Computed values

Task: estimate the optB88-vdW//rev-vdW-DF2 result for the surface reaction (CH3)3CNH2* → CH3C(CH2)(CH3)NH2* + H* over Rh(111) at a Me-amd coverage of 2.5 per nm² (1.57 nm² cell, Me-amd: N,N'-dimethylacetamidinate) (remark: the same calculation in rev-vdW-DF2 missed its lab check on clean surfaces' barriers; the clean surface's cell may differ in width).
Answer: change in apparent activation energy relative to the clean surface, both measured from the gas phase 0.35 eV

Task: estimate the rev-vdW-DF2 result for Mo((CH3)3CN)2(N(CH3)2)2* → Mo(CH3C(CH2)(CH3)N)((CH3)3CN)(N(CH3)2)2* + H* on Mo(110) with 9.1 CO/nm² preadsorbed (lateral cell area: 1.75 nm²) (remark: this method missed its lab check on clean surfaces' barriers; the barrier may be far too high, as the path may not begin at the reactant's lowest pose; it binds differently on the clean surface).
Answer: change in apparent activation energy relative to the clean surface, both measured from the gas phase 4.33 eV

Q: What does RPBE//rev-vdW-DF2 give for H abstraction from the dmbd ligand, Ru(dmbd)(CO)3* → Ru(CH3C(CH)C(CH2)CH3)(CO)3* + H*, on CO-covered Ru(0001) (7.5 nm⁻²) (1.59 nm² cell, dmbd: 2,3-dimethylbutadiene) (remark: the barrier may be too high, as the path starts above the reactants' lowest state; only an estimate, as no saddle converged; it binds differently on the clean surface)?
A: The change in apparent activation energy relative to the clean surface, both measured from the gas phase is 2.67 eV.